First-principles data

formula & symmetry & functional & density [g/cm3] & decomposition energy (negative if stable) [meV/atom] & atomisation energy per atom [eV/atom] & experimental value \\
\hline
altaite (PbTe) & - & r2SCAN+rVV10 & 8.13 & -282 & 3.29 & density 8.1 g/cm³, cohesive energy 465 kJ/mol (heats of formation) \\
Li2Zn4O5 & I-4 & r²SCAN & 4.95 & 31 & 3.82 & - \\